Calculations on loss of one H atom from adsorbed CH<sub>2</sub>CHNCH<sub>2</sub> to the surface, forming CH<sub>2</sub>NCHCH* and H*, on Al-terminated Ni<sub>2</sub>Al<sub>3</sub>(10-11) with rev-vdW-DF2 (remark: not checked against measurements) yield a reaction energy (each species adsorbed separately) of 0.25 eV.

With r2SCAN+rVV10, we obtain for the reaction P=O + HCl → P(Cl)-OH of one molecule with one P=O bond in amorphous Si<sub>28</sub>B<sub>6</sub>P<sub>4</sub>O<sub>75</sub> (BPSG, 3 B : 2 P : 14 Si) (for one 1.45 Å bond taken as typical, with the attacked P fourfold coordinated by O at 1.45, 1.56, 1.56 and 1.58 Å and the doubly bonded O 1-fold coordinated by P) (remark: this method missed its lab check on reaction energies; the glass is a bond-switching model; includes a lasting rearrangement of the glass) a reaction energy (from the free gas and the empty glass, negative if favourable) of 0.63 eV.

With rev-vdW-DF2//r2SCAN+rVV10, we obtain for the etch step *AlF2 + HF(g) → *AlF2-F + H (on 1 O), where F is shared with Al (HF splitting its H-F bond; once the site has reacted with 2 HF) on unmodified α-Al<sub>2</sub>O<sub>3</sub>(0001) surface (1.37 nm² slab cell) (remark: not checked against measurements) a reaction energy (from the separated reactants to the product) of -3.19 eV.

Calculations on the dissociation of adsorbed C<sub>2</sub>H<sub>2</sub> into adsorbed CHC and H on Al/Rh-terminated RhAl(110) with 15.8 preadsorbed Al atoms per nm² (slab cell with a surface area of 1.01 nm²) with RPBE//rev-vdW-DF2 (remark: not checked against measurements; the surface itself rearranges; an adsorbed state may be short-lived) yield a reaction energy (each species adsorbed separately) of 0.68 eV.

With RPBE//rev-vdW-DF2, we obtain for Mo(NH)F<sub>4</sub>* + H* → Mo(NH)F<sub>3</sub>* + HF* on the Mo/N-terminated β-Mo<sub>2</sub>N(001) surface (remark: this method puts whole depositions too far uphill) a reaction energy (each species adsorbed separately) of 1.00 eV.

With rev-vdW-DF2, we obtain for HCHO* → CH<sub>2</sub>* + O* on Rh(111) precovered with 3.0 PF<sub>3</sub>/nm² (slab cell with a surface area of 1.01 nm²) (remark: not checked against measurements) a reaction energy (each species adsorbed separately) of -0.24 eV.

With r2SCAN+rVV10//rev-vdW-DF2, we obtain for the reaction cyclo[C(CH3)(SiI3)CHCHCHCH]* → (MeCp)* + SiI3* on Si-terminated HfSi(210) (axes b < c < a) (remark: not checked against measurements; an adsorbate has partly split) a reaction energy (each species adsorbed separately) of -1.74 eV.

With r2SCAN+rVV10//rev-vdW-DF2, we obtain for the splitting of Al acetylacetonate, Al(acac)*, into Al* and acac* on Al/Ru-terminated RuAl(110) (acac: acetylacetonate) (remark: this method puts whole depositions too far uphill; the slab's lower magnetic state isn't used) a reaction energy (each species adsorbed separately) of 0.45 eV.

With optB88-vdW//rev-vdW-DF2, we obtain for SiHCl<sub>3</sub>* → SiHCl<sub>2</sub>* + Cl* on Br-precovered, Si-terminated tetragonal MoSi<sub>2</sub>(112) (6.5 Br/nm²) (slab cell with a surface area of 1.24 nm²) (remark: not checked against measurements; the surface itself rearranges; the layer rearranges into a lower form than its reference; the layer rearranges into a higher form than its reference, and a lower one may exist; the layer has a lower arrangement that the search missed) a reaction energy (each species adsorbed separately) of 0.23 eV.

With RPBE//r2SCAN+rVV10, we obtain for the reaction Zn(C2H5)2(g) → ZnC2H5* + C2H5* (dissociative adsorption; ZnC2H5 goes to the N atom and C2H5 to the Al atom) at two bonded surface atoms (bare Al and bare N) on clean (11-20) AlN (A<sub>cell</sub> = 1.07 nm²) (remark: not checked against measurements; the path is probably at a poor site) a reaction energy (from the separated reactants to the product) of -0.33 eV.

Calculations on *N<sub>2</sub>H<sub>4</sub> → *NH<sub>2</sub>NH + *H on Ir(111) predosed with chlorine to 7.8 atoms nm⁻² (slab cell with a surface area of 1.03 nm²) with optB88-vdW//rev-vdW-DF2 (remark: not checked against measurements; the layer rearranges into a higher form than its reference, and a lower one may exist; the search may have missed a lower arrangement of the layer) yield a reaction energy (each species adsorbed separately) of 0.83 eV.

Calculations on the etch step HF(g) → F (on 1 Zr) + H (on 1 O), with the surface's Zr-O formed, and Zr-O parted (HF splitting its H-F bond, starting over Zr and O) on clean monoclinic ZrO<sub>2</sub>(001) surface (A<sub>cell</sub> = 1.07 nm²) with RPBE//r2SCAN+rVV10 (remark: not checked against measurements; the surface is metastable, as it has a lower form) yield a reaction energy (from the separated reactants to the product) of -2.25 eV.

With RPBE//rev-vdW-DF2, we obtain for the reaction Al(acac)(CH3)2* → Al(CH3)2* + acac* on Al/Cu-terminated θ-CuAl2(101) (acac: acetylacetonate) (remark: this method puts whole depositions too far uphill) a reaction energy (each species adsorbed separately) of -0.22 eV.

Calculations on the reaction Ni(CH2CHCH2)(Cp)* → Ni(CH2CHCH2)* + (Cp)* on Al/Ni-terminated NiAl(110) precovered with 12.8 Al per nm² (slab cell with a surface area of 0.94 nm²) with r2SCAN+rVV10//rev-vdW-DF2 (remark: this method puts whole depositions too far uphill; the surface itself rearranges) yield a reaction energy (each species adsorbed separately) of -1.11 eV.

Calculations on *CH<sub>3</sub>OH → *CH<sub>3</sub>O + *H on Mo(110) predosed with chlorine to 8.9 atoms nm⁻² (slab cell with a surface area of 1.12 nm²) with r2SCAN+rVV10//rev-vdW-DF2 (remark: not checked against measurements; the layer rearranges into a higher form than its reference, and a lower one may exist) yield a reaction energy (each species adsorbed separately) of -1.07 eV.

Calculations on the reaction NH2* → NH* + H* (decomposition of an adsorbed fragment; the group's H moves to a surface C atom that is bonded to its site) at the two atoms of one dimer (C-NH2 and bare C) on diamond(001)-2×1 with the rest of the surface covered by H (in-plane supercell area 1.01 nm²) with HSE06-D3(BJ)//r2SCAN+rVV10 (remark: not checked against measurements) yield a reaction energy of -0.28 eV.

Calculations on the ligand transfer F* + AlCl(CH3)2 → CH3* + AlFCl(CH3), which hands CH3 to a top Sc atom (originally bonded to 5 F; already with 1 CH3 in place of as many F) on five-coordinate site of ScF<sub>3</sub>(100) (1.62 nm² slab cell) with HSE06-D3(BJ)//r2SCAN+rVV10 (remark: not checked against measurements; a state may be metastable) yield a reaction energy (from the separated reactants to the separated products, in the surface's lowest form found) of 1.28 eV.

With PBE0-D3(BJ) on r2SCAN+rVV10 geometries, we obtain for the reaction Ta-N + CH3OH → Ta-OCH3 + H-N of one molecule with one Ta-N bond in amorphous Ta3N5 (lowest found in a search over such bonds) (remark: the same calculation in r2SCAN+rVV10 missed its lab check on reaction energies; a learned potential made the glass; the search is unsure in glasses with a metal; the attacked bond doesn't fully break) a reaction energy (from the free gas and the empty glass, negative if favourable) of -0.17 eV.

With optB88-vdW//rev-vdW-DF2, we obtain for Si<sub>3</sub>H<sub>8</sub>* → SiH<sub>3</sub>SiHSiH<sub>3</sub>* + H* on Co/Si-terminated CoSi(100) with 2.6 acac per nm² (1.56 nm² cell, acac: acetylacetonate) (remark: not checked against measurements; an adsorbate has partly split; it may split as it lands) a reaction energy (each species adsorbed separately) of 0.11 eV.

With RPBE//r2SCAN+rVV10, we obtain for the etch step *TiCl2 + HF(g) → *TiCl2-F + H (on 1 O), where F is shared with Ti (HF splitting its H-F bond) on chlorinated rutile TiO2(110), with 2.6 terminal Cl and 2.6 bridging Cl per nm² (at a site where one Ti atom starts bonded to O at 1.83, O at 1.84, O at 1.96, O at 2.01, Cl at 2.47, Cl at 2.50 Å, 1.15 nm² cell) (remark: not checked against measurements; includes the strain of a crowded layer; other bonds change too; sensitive to the slab's thickness; the product isn't quite the equation's) a reaction energy (from the separated reactants to the product) of -0.09 eV.

Calculations on the reaction Se-Se + HCl → Se-Cl + H-Se of one molecule with one Se-Se bond in amorphous GeSe2 (at one 2.35 Å bond picked as typical, with the attacked Se bonded to 1 Se and 1 Ge, and the leaving Se to 1 Se and 1 Ge at an angle of 99° to the bond) with r2SCAN+rVV10 (remark: this method missed its lab check on reaction energies; a learned potential made the glass) yield a reaction energy (from the free gas and the empty glass, negative if favourable) of 0.60 eV.

With HSE06-D3(BJ)//r2SCAN+rVV10, we obtain for the etch step (*O)SiF3 + *Si-F → *O-*Si + SiF4(g) (SiF4 leaving, with a neighbour's F; once the site has reacted with 2 HF) on a-SiO<sub>2</sub> (4.1 F/nm²) (Si site, reactant r(Si-F) = 1.56, 1.57, 1.57 Å and r(Si-O) = 1.60 Å, rupture of the 1.60 Å bond, A<sub>cell</sub> = 1.45 nm²) (remark: not checked against measurements; one patch of a glass that a learned potential made; one site of one small amorphous model; the surface is metastable, as it has a lower form) a reaction energy (to the adsorbed products, before desorption) of 2.18 eV.

With optB88-vdW//rev-vdW-DF2, we obtain for Al(CH<sub>3</sub>)<sub>3</sub>(a) + WO<sub>2</sub>Cl<sub>2</sub>(a) → Al(CH<sub>3</sub>)<sub>3</sub>Cl(a) + WO<sub>2</sub>Cl(a) on a W(110) surface (remark: this method puts whole depositions too far uphill; a pose with a barely broken bond is lower; a bond is so stretched that an adsorbate may be little more than its pieces) a reaction energy (each species adsorbed separately) of -0.67 eV.

With optB88-vdW//rev-vdW-DF2, we obtain for the reaction SiF2N(CH3)2* → N(CH3)2* + SiF2* on Si/Ti-terminated Ti5Si3(0001) (remark: not checked against measurements; the program warned about an electronic state) a reaction energy (each species adsorbed separately) of 0.01 eV.